Calculated properties

r2SCAN meta-GGA gives VCrRhPt (I-4m2) a magnitude of CQ(Cr) of 5.79 MHz, a highest NQR transition frequency for Cr of 2.89 MHz, a Vzz at the Rh nucleus of 3.50 ×10²¹ V/m² and a Rh quadrupolar asymmetry parameter ηQ of 0.00.
r2SCAN meta-GGA gives tetragonal LaTcSiN (P4/nmm) a magnitude of CQ(Tc) of 22.4 MHz, a highest NQR transition frequency for Tc of 3.73 MHz, a Vzz at the Si nucleus of -0.49 ×10²¹ V/m², a Si quadrupolar asymmetry parameter ηQ of 0.00, a Vzz at the N nucleus of -0.18 ×10²¹ V/m² and a N quadrupolar asymmetry parameter ηQ of 0.00.
r2SCAN meta-GGA predicts that Zr4InAl (C2/m) has a magnitude of CQ(Al) of 7.72 MHz and a highest NQR transition frequency for Al of 2.10 MHz.
r2SCAN meta-GGA gives MgCo4P2 (P42/mnm) a magnitude of CQ(Co) of 30.8 MHz, a highest NQR transition frequency for Co of 6.29 MHz, a Vzz at the P nucleus of 3.46 ×10²¹ V/m² and a P quadrupolar asymmetry parameter ηQ of 0.22.
r2SCAN meta-GGA predicts that hexagonal HfTiN₂ (P6₃/mmc) has a magnitude of CQ(Ti) of 3.43 MHz, a highest NQR transition frequency for Ti of 0.735 MHz, a Vzz at the N nucleus of -0.49 ×10²¹ V/m², a N quadrupolar asymmetry parameter ηQ of 0.00, a magnitude of CQ(N) of 0.241 MHz and a highest NQR transition frequency for N of 0.181 MHz.
r2SCAN meta-GGA predicts that tetragonal Ba₂Cu₃GaSn₄ (P-4m2) has a magnitude of CQ(Ga) of 17.4 MHz and a highest NQR transition frequency for Ga of 8.71 MHz.
r2SCAN meta-GGA predicts that Hf4IrAs (P4/mcc) has a magnitude of CQ(As) of 120 MHz and a highest NQR transition frequency for As of 59.9 MHz.
r2SCAN meta-GGA predicts that CaInSn4 (Cmmm) has a magnitude of CQ(In) of 134 MHz and a highest NQR transition frequency for In of 21.8 MHz.
r2SCAN meta-GGA predicts that orthorhombic MgAu₆In (Amm2) has a magnitude of CQ(In) of 10.2 MHz and a highest NQR transition frequency for In of 1.65 MHz.
r2SCAN meta-GGA gives orthorhombic VFe₄Ga (Cmmm) a magnitude of CQ(Ga) of 5.68 MHz and a highest NQR transition frequency for Ga of 2.89 MHz.
r2SCAN meta-GGA gives tetragonal Pd₅Cu₂Bi (I4/mmm) a magnitude of CQ(Bi) of 58.4 MHz and a highest NQR transition frequency for Bi of 9.73 MHz.
r2SCAN meta-GGA gives ScPd8In2 (C2/m) a magnitude of CQ(In) of 84.7 MHz and a highest NQR transition frequency for In of 14.0 MHz.